DFT results

- a-SiO2 with a surface OH coverage of 4.1 per nm², inhibitor layer of dichlorodimethylsilane (bound by SiMe2Cl2 + H* → SiC2H6Cl* + HCl), 1.45 nm² supercell, coverage of 0.7 molecules/nm²: r2SCAN+rVV10 (remark: one patch of a glass that a learned potential made; the slab has a lower form; this layer may not form) average Si-O bond length to the surface 1.62 Å, average Bader charge on each molecule's largest adsorbed fragment 0.89 e, dipole moment change per cell with respect to the uninhibited surface (positive end outward = positive) 0.19 e Å
- amorphous In-Y oxide (In:Y = 5:1): HSE06 (remark: a learned potential made the glass; not checked against measurements) electron effective mass (mean) 0.262 m_0
- BOC(CH3)(CHC(CH3)(O)) adsorbed on Ir(211): rev-vdW-DF2 shortest B–Ir bond length between adsorbate and surface 2.13 Å, shortest C–Ir bond length between adsorbate and surface 2.14 Å, shortest O–Ir bond length between adsorbate and surface 2.09 Å, intra-adsorbate B–O bond length 1.41 Å, r_max(O–C), adsorbate-internal bonds 1.42 Å, maximum C-C bond length within the adsorbate 1.50 Å
- Zr at the Cu(111)/TiN(111) coincidence interface with Ti-terminated TiN, 0.66 nm² of interface per solute atom, surface cell ratio 4:3, relative rotation 30°, residual TiN strain -2.4% / -2.4%: RPBE (remark: the same calculation in r2SCAN missed its lab check; an idealized interface, with no sites tried inside the TiN; the conductor would break within itself first) solute-induced change in the work of separation per solute atom in the Rice-Wang model, solute on the Cu side after fracture (negative = embrittling) 0.22 eV